Crystal & Space group & System & Functional & Ionization energy [eV] \\
\hline
tetragonal Sr8Bi4OF2 & I4/mmm, no. 139 & (101) surface plane, Sr-terminated, with Bi, Sr and F beneath, from the bulk band edges & r²SCAN+rVV10 & 2.87 \\
mullite-type Al5O6(BO3) & - & (010) surface plane, Al-terminated, with a half layer of O, B, a half layer of O and 2 Al beneath, from the bulk band edges & r²SCAN & 8.36 \\